Simulation summary

According to DD-PBE0 on HSE06 geometries, the C-Be pair (C_O–Be_Ga) in beta-gallium oxide (C2/m) (charge 0, spin 1/2, on the Ga site with 4 O at a mean 1.84 Å and the O site with 3 Ga at a mean 1.87 Å, about C1 symmetry, nucleus: O with 1 Be at 1.67 Å and 3 Ga at 2.00 to 2.09 Å, 2.8 Å from the atom with the most spin) (remark: this charge is never the stable one) has an isotropic hyperfine parameter a for ¹⁷O of -13.4 MHz, an anisotropic part b of the ¹⁷O hyperfine interaction (A∥ = a_iso + 2b) of -4.34 MHz, a ¹⁷O nuclear quadrupole coupling e²Qq/h of -0.76 MHz and an atomic spin population (Voronoi partitioning) of 0.025 electrons. According to rev-vdW-DF2//r2SCAN+rVV10, the etch step (*N)2(*NH)Si(OCH3) + HF(g) + H2O(g) → (*N)2(*NH)SiF + CH3OH(g) + H2O(g) (HF replacing OCH3, with H2O as the proton's relay) on β-Si3N4(0001) with 6.0 NH2 and 6.0 NH per nm² (1.50 nm² cell) (remark: not checked against measurements; a proton is already shared or passed in the adsorbed state) has a co-adsorption energy of the two reactant molecules (negative if bound) of -1.40 eV. According to PBEsol ΔSCF on r2SCAN+rVV10 geometries, a C atom (bonded to H and 2 N; C-N 1.31 to 1.36 Å) of intact adsorbed 1,2,4-triazole on am-SiO2 with a surface F concentration of 4.1 at./nm² (adsorbed at an areal density of 0.69/nm²) (remark: its lab check passed, but had no case like this; one small patch, and a learned potential made the glass; the surface is metastable, as it has a lower form) has a C 1s binding energy (referenced to the vacuum level of the adsorbate-free surface, calibrated to one measured line) of 293.13 eV. According to DFT-r2SCAN, dissolved Os in zirconium carbide (Fm-3m) (rich limits from the elemental reference phases or the onset of spontaneous vacancy formation, neglecting secondary compound phases) (remark: this method missed its lab check; this route is in doubt) has an equilibrium activation energy Q for diffusion via Zr vacancies in the Zr-rich limit, measured from its lowest-energy site of 10.57 eV and an equilibrium activation energy Q for diffusion via Zr vacancies in the C-rich limit, measured from its lowest-energy site of 9.42 eV. According to ωB97M-V//ωB97X-D3(BJ), gaseous PtMe2(PMe3)⁺ (cation of: dimethyl(trimethylphosphine)platinum) has a 2S+1 (ground state) of 2. At the r2SCAN with half a core hole level, an O atom (neighbours Zn at 1.97 Å (which has 4 O), In at 2.02 Å (5 O), Zn at 2.04 Å (5 O); 3.74 Å from the defect) at an O vacancy (charge 0; the missing O was bonded to 1 In and 3 Zn; nearest metals Zn at 1.9 Å, In at 2.2 Å, Zn at 2.3 Å, Zn at 2.3 Å and In at 3.3 Å) in amorphous InZnO_x (In/Zn = 2/1) (remark: such values missed their lab check; a learned potential made the glass; includes a lasting rearrangement of the glass) shows a ΔE_onset (O K-edge XAS, relative to the same atom without the defect) of -0.41 eV and a shift in the center of gravity of the O K-edge absorption relative to the same atom without the defect of -0.30 eV. According to r2SCAN+rVV10, (0001)-oriented wurtzite Ga0.67Sc0.33N between short-circuited zirconium-terminated ZrN(111) electrodes (8 cation planes thick, ordered alloy with zigzag chains of the rarer cation, rock-salt ZrN strained to fit the film, single domain, at the interface that the polarization points away from) (remark: not checked against measurements; an interface reacted) has a distance between the film's outermost cation plane and the first electrode plane of 2.38 angstrom, a buckling of the interfacial electrode plane of 0.01 angstrom, an electrode Bader charge (half nearest the interface) of 7.38 e/nm², a ⟨q_Bader⟩ of the film's outermost N atoms of -1.80 e and a z(outermost N) − z(outermost cations) in the film (z pointing outward) of 0.78 angstrom. According to DFT-r2SCAN, an O atom (bonded to 1 In and 2 Ga; 2.97 Å from the defect) at an O vacancy (charge +2; the missing O was bonded to 1 In and 2 Ga; nearest metals Ga at 2.1 Å, Ga at 2.4 Å, In at 2.5 Å, Ga at 3.6 Å and Ga at 3.6 Å) in amorphous InGaO_x (In/Ga = 1/5) (remark: such values missed their lab check; a learned potential made the glass; includes a lasting rearrangement of the glass; the sign means little, as η is near 1) has a nuclear quadrupole coupling constant C_Q of ¹⁷O of 5.74 MHz and a η (EFG) of 0.91. At the DFT-r2SCAN level, an O atom (bonded to 3 In and 1 Ga; 2.57 Å from the defect) at an O vacancy holding two H (charge 0; as two H on metals; the missing O was bonded to 3 In; nearest metals In at 1.9 Å, In at 2.1 Å, In at 2.3 Å, In at 3.1 Å and Ga at 3.4 Å) in In-Ga-Zn oxide (amorphous, 2:1:1 metal atomic ratio) (remark: not checked against measurements; a learned potential made the glass; with the core hole its sign may differ) shows an initial-state oxygen 1s core-electron binding energy minus its mean value in the film without defects of -0.10 eV and a change in the atom's initial-state O 1s binding energy on introducing the defect of 0.21 eV. According to r2SCAN+rVV10, the reaction Ta-N + HBr → Ta-Br + H-N of one molecule with one Ta-N bond in vitreous Ta3N5 (breaking one 2.06 Å bond, chosen for its low saddle-point energy, between an attacked Ta with 6 N ligands and a leaving N linking 3 Ta at 103° and 119° to the bond) (remark: this method missed its lab check on reaction energies; a learned potential made the glass; other bonds change too; the search is unsure in glasses with a metal; the molecule falls apart with no barrier; the attacked bond doesn't fully break) has a ΔG_r (T = 25 °C, p_i = 1 bar for every gas) of 0.53 eV, a ΔG_r (T = 400 °C, p_i = 1 bar for every gas) of 1.15 eV and a ΔG_r (T = 900 °C, p_i = 1 bar for every gas) of 1.96 eV. At the rev-vdW-DF2 level, PtSSe(S-Pt-Se)/PtSe2 on sliding AbC AcB → AbC BaC, PtSSe on top and its atoms listed from the bottom (atomic planes listed from the bottom, A/B/C for anions, layers strained to share one in-plane unit cell) (remark: not checked against measurements; sensitive to the choice of valence shells) shows an E_b in AbC BaC stacking of 23.05 meV/Å^2, a ΔE_slide out of the AbC BaC stacking configuration of 36.96 meV per unit cell, an area-normalized sliding barrier from AbC BaC stacking of 3.171 meV/Å^2, a ΔE_slide out of the AbC AcB stacking configuration of 23.52 meV per unit cell and a peak interlayer shear stress (AbC BaC start) of 714 MPa. According to DFT-r2SCAN, O vacancy in amorphous In–Y–O with a cation ratio In:Y of 5:1 (remark: a learned potential made the glass; not checked against measurements) has a SD over sites of the lowest one-hop vacancy diffusion barrier, charge state +2 of 0.39 eV. According to RPBE//rev-vdW-DF2, the reaction Ti(CH3)2Cp2* → Ti(CH3)Cp2* + CH3* on N/Ti-terminated TiN(100) (remark: the barrier may be too low, as DFT didn't follow the whole path; the reactant is unbound in this method, so this means little; the top lies below the separated reactants or products) has a transition-state energy relative to the adsorbed reactant of 0.28 eV. According to DFT-HSE06, As on N's site next to Ca on Ga's site in wurtzite GaN (P63mc) (charge 0, spin 1/2, about C3v symmetry, nucleus: Ga with 4 N at 1.96 to 1.97 Å, 3.12 Å from the atom with the most spin) (remark: the isotropic part lacks core polarization) has a principal value of A(⁶⁹Ga) closest to zero of -12.1 MHz, a ⁶⁹Ga A-tensor eigenvalue of intermediate magnitude of -13.2 MHz and a principal value of A(⁶⁹Ga) with the greatest magnitude of -13.2 MHz. At the rev-vdW-DF2//r2SCAN+rVV10 level, pyridine adsorbed on chlorinated α-Al2O3(0001), with 5.1 terminal Cl and 5.1 bridging OH per nm² (coverage 0.73 per nm², intact) (remark: not checked against measurements; at best metastable, as a reacted form is lower in r2SCAN+rVV10) shows an E_ad (negative values indicate attraction to the surface) of -1.04 eV. At the rev-vdW-DF2 level, (CH3)2NNH2* on Ru(0001) bearing 3.1 pre-adsorbed N,N′-dimethylacetamidinate (Me-amd) ligands per nm² (1.59 nm² cell, Me-amd: N,N'-dimethylacetamidinate) (remark: this method missed its lab check on clean surfaces) shows an adsorption energy, with more negative values meaning stronger binding of -0.35 eV. According to DFT-HSE06, the N-Mg pair (N_O–Mg_Zr) in monoclinic zirconia (lowest-energy structure taken separately for each charge) (remark: a charge isn't stable at this strain; not checked against measurements) has a ΔE_form (-2% biaxial strain, (001) plane, q = +1, E_F at VBM) of 154 meV. At the RPBE//r2SCAN+rVV10 level, the etch reaction ZrO2(s) + 4 Htfac(g) → Zr(tfac)4(g) + 2 H2O(g) (tfac = trifluoroacetylacetonate) of bulk ZrO2 (P21/c) (remark: only r2SCAN+rVV10 has a lab check's verdict) shows a net reaction energy per atom removed of 0.19 eV. According to binary-encounter-Bethe (BEB) theory on Hartree-Fock orbitals with an ωB97M-V threshold, gaseous SbMe2(NEtMe) (name: (ethylmethylamido)dimethylantimony) (remark: not checked against measurements) has a Maxwellian EII rate coefficient at kT_e = 2 eV of 9.5e-16 m³/s, a Maxwellian EII rate coefficient at kT_e = 3 eV of 5.9e-15 m³/s, a Maxwellian EII rate coefficient at kT_e = 5 eV of 3.2e-14 m³/s and a Maxwellian EII rate coefficient at kT_e = 10 eV of 1.5e-13 m³/s. According to PBEsol ΔSCF on r2SCAN+rVV10 geometries, an O atom (in C3CoO3; bonded to C, and to Ti of the surface; O-C 1.18 Å, O-surface Ti 2.43 Å) of reacted Co(CO)3(NO) (split into C3CoO3 (on Si and Ti), N (on Si and Ti) and O (on Si and Ti)) on bare TiSi2 (001) substrate (C54 phase) (adsorbed at an areal density of 0.64/nm²) (remark: not checked against measurements; the thin slab distorts; the surface is metastable, as it has a lower form; other products may be lower) has a ΔBE(O 1s) vs. O bonded to C in Co(CO)3(NO)(g) (adsorbate-free surface work function Φ added) of -3.45 eV. According to ωB97M-V/SMD//B3LYP-D4, the second transition state in the aqueous cleavage of the Si-H bond of Si(SiH3)F2-H (a cluster model of silicon) by HF2⁻ with NH4⁺ (3 further explicit waters, etchant at 1 mol/L, its parts already together, associative path; at this point: Si-F forms and H transfer) has a Wiberg bond order between the central Si and the leaving H of 0.81, a net atomic charge of the silicon centre from intrinsic atomic orbitals of 1.36 e, a partial charge on the leaving hydrogen from intrinsic atomic orbital analysis of -0.26 e and a Wiberg bond order of the Si–F bond being formed of 0.20. At the DD-r2SCAN level, the vacancy-N pair (V_O–N_O) in rhombohedral lanthanum aluminate (R-3c) (lowest-energy structure taken separately for each charge) (remark: rough, as the host's stress is far from linear; the supercell may bias an open shell's anisotropy; not checked against measurements) shows a lowest eigenvalue of the elastic dipole tensor in charge state 0 (positive for lattice expansion) of -2.4 eV, a median of the three elastic dipole tensor eigenvalues for the defect with charge 0 (positive when the crystal tends to expand) of 2.9 eV and a largest eigenvalue of the defect force-dipole tensor at charge 0 (positive when the defect expands the lattice) of 5.1 eV. According to rev-vdW-DF2//r2SCAN+rVV10, the reaction Zr* + 4 F* + 3 H2(g) → Zr vacancy + ZrH3F(g) + 3 HF(g) at a top Zr atom (originally bonded to 6 F) on amorphous form of ZrF4 (cell area 1.39 nm²) (remark: r2SCAN+rVV10 missed its lab check on which materials etch; one site of one small amorphous model) has a net reaction energy per atom removed of 9.39 eV. At the LAK on r2SCAN geometries level, an O atom (bonded to 3 In and 1 Zn; 2.68 Å from the defect) at an O vacancy with one H 3.7 Å away (charge +1; as H on metal; the missing O was bonded to 3 In and 1 Zn; the metals nearest to the vacant site are Zn at 1.6 Å, In at 2.1 Å, In at 2.6 Å, Zn at 3.0 Å and In at 3.0 Å) in In-Ga-Zn oxide (amorphous, 5:1:3 metal atomic ratio) (remark: such values missed their lab check; a learned potential made the glass) shows a nuclear quadrupole coupling constant C_Q of ¹⁷O of 1.61 MHz. According to RPBE//r2SCAN+rVV10, the ligand transfer F* + Zn(CH3)2 → CH3* + ZnF(CH3), which hands CH3 to a top Hf atom (originally bonded to 5 F and 3 O) on fluorinated m-HfO2(-111), F areal density 18.3 × 10¹⁴ cm⁻² (cell area 1.31 nm²) (remark: r2SCAN+rVV10 missed its lab check on barriers; a lower path may exist; a more strongly bound state lies off this path; the starting site has a lower form; the surface is metastable, as it has a lower form) has an effective activation energy E_a,eff (largest uphill climb from any state to a later one, desorption included) of 1.76 eV. At the r2SCAN with half a core hole level, an O atom (neighbours Ga at 1.82 Å (which has 4 O), Ga at 2.06 Å (5 O), Zn at 2.06 Å (4 O), In at 2.25 Å (6 O)) in In-Ga-Zn oxide (amorphous, 2:2:1 metal atomic ratio) (defect-free quenched configuration #7, spectral broadening 1 eV, measured ZnO peak used as the energy calibration standard) (remark: not checked against measurements; a learned potential made the glass) shows an O K-edge σ_abs at peak 1 of 4 of 1.18 Mb, a σ_peak (O K-edge, 2nd of 4 peaks) of 0.88 Mb, an O K-edge XANES peak cross-section (peak 3 of 4) of 0.79 Mb and a σ_abs at the 4th of 4 O K-edge maxima of 0.61 Mb. According to HSE06 on r2SCAN geometries, an O atom (bonded to 1 In and 3 Zn; 3.79 Å from the defect) at interstitial H (charge -1; as a hydroxyl; nearest metals Zn at 2.5 Å, Zn at 2.5 Å, Zn at 2.5 Å, Zn at 2.6 Å and Zn at 3.1 Å) in amorphous InZnO_x (In/Zn = 1/5) (remark: such values missed their lab check; a learned potential made the glass; it may ionize in a larger cell; metals trap two of the electrons, and in HSE06 such forms are almost never as stable as charge +1) has a nuclear quadrupole coupling constant C_Q of ¹⁷O of -2.66 MHz. According to rev-vdW-DF2, PH3 adsorbed on the bare (110) facet of Cu (molecularly adsorbed at 0.93 per nm²) (remark: the same calculation in r2SCAN+rVV10 missed its lab check) has an E_ad (negative values indicate attraction to the surface) of -0.92 eV. At the DFT-HSE06 level, an O vacancy with added H and OH near the interface of SiO2 on Si(001) (model 3) (1.8 angstroms inside the SiO2 (amorphous) from interface 1) (remark: one site in one model; a lower structure may be missing; its depth differs with its charge; not checked against measurements) shows a binding energy (positive if bound) relative to a free H atom and a free OH radical (charge 0 before and after) of 6.71 eV, a binding energy (positive if bound) relative to a free H atom and a free OH radical (Fermi level at the VBM of Si) of 6.71 eV, a binding energy (positive if bound) relative to a free H atom and a free OH radical (Fermi level at mid-gap of Si) of 6.71 eV and a binding energy (positive if bound) relative to a free H atom and a free OH radical (Fermi level at the CBM of Si) of 6.71 eV. At the ωB97M-V/SMD//B3LYP-D4 level, TS2 for NH3-assisted Si–N hydrolysis of SiH(OH)2-NHSiH3 (Si3N4 cluster model) in water (3 further explicit waters, etchant at 1 mol/L, associative path; at this point: H transfer) shows a Wiberg bond order between the central Si and the leaving N of 0.50, a net atomic charge of the silicon centre from intrinsic atomic orbitals of 1.58 e and a partial charge on the leaving nitrogen from intrinsic atomic orbital analysis of -1.06 e. At the DFT-HSE06 level, hydrogen at an interstitial site near the junction of orthorhombic-phase HfO2(100) and amorphous SiO2 (depth of 6.4 Å in amorphous SiO2 from interface 1, 1 O neighbor(s) in charge state +1, 1 Si neighbor(s) in charge state -1) (remark: one site in one model; a metastable level; the H stays a proton, with its electrons on the stack's own atoms; this method missed its lab check; includes rebonding) shows a vertical level for charge 0 → +1 above the VBM of orthorhombic HfO2 of 1.05 eV, an ionic relaxation energy in charge state +1 after a vertical transition from charge state 0 of 3.67 eV and a configuration-coordinate difference ΔQ between the +1 and 0 charge states of 9.3 amu^½ Å. At the DFT-r2SCAN level, In2O3 (Ia-3) with Ta on 1.56% of the In sites (4.8×10²⁰ cm⁻³) (periodic array of neutral dopants, site beside 6 O, at the undoped r2SCAN lattice, site symmetry 2, no spin-orbit coupling) (remark: not checked against measurements; another form is close in energy, and other methods may prefer it) shows an average energy above the valence band maximum of the Ta d level in the conduction band of 4.26 eV, a lower edge of the resonant Ta d level in the CB with respect to the VBM of 3.89 eV, an E_max(Ta d level in CB) − E_v of 4.98 eV, a filling factor of the Ta d level inside the conduction band (CB) of 0.0 % and a projection of the conduction-band Ta d level onto the Ta atom of 46 %.